{"compound": "KAgReBrCl5", "space_group": "P1", "method": "DFT-PBEsol", "formation enthalpy [eV per atom]": -0.90}
{"compound": "Zn₃Sc₂Ge", "space_group": "No. 69", "method": "DFT-PBEsol", "formation enthalpy [eV per atom]": -0.51}
{"compound": "Ba2Sc2Au2Te3Se3", "space_group": "Pm", "method": "DFT (r2SCAN)", "formation enthalpy [eV per atom]": -1.42}
{"compound": "HgCu₂GeSSe₃", "space_group": "No. 8", "method": "DFT (r2SCAN)", "formation enthalpy [eV per atom]": -0.32}
{"compound": "GaAgSTe", "space_group": "No. 24", "method": "DFT (r2SCAN)", "formation enthalpy [eV per atom]": -0.46}
{"compound": "NbBiO₄", "space_group": "No. 15", "method": "DFT (r2SCAN)", "formation enthalpy [eV per atom]": -2.29}
{"compound": "Ag₆TiZr₂Hf₃", "space_group": "No. 35", "method": "AM05", "remark": "doubtful: it includes the strain energy of another functional's geometry", "formation enthalpy [eV per atom]": -0.12}
{"compound": "HgIn2PbI3Cl", "space_group": "Cm", "method": "DFT (LDA)", "remark": "doubtful: it includes the strain energy of another functional's geometry", "formation enthalpy [eV per atom]": -0.88}
{"compound": "AgPdPtB", "space_group": "No. 160", "method": "hybrid DFT (HSE06)", "remark": "doubtful: it includes the strain energy of another functional's geometry", "formation enthalpy [eV per atom]": -0.24}
{"compound": "MgSr₄Ba₅", "space_group": "No. 123", "method": "SevenNet-l3i5 (machine-learned potential)", "formation enthalpy [eV per atom]": -0.03}
{"compound": "Ru₃GeSi₂", "space_group": "No. 123", "method": "DFT (r2SCAN)", "formation enthalpy [eV per atom]": -0.49}
{"compound": "SnTi₂PbO₆", "space_group": "No. 38", "method": "hybrid DFT (HSE06)", "remark": "doubtful: it includes the strain energy of another functional's geometry", "formation enthalpy [eV per atom]": -2.40}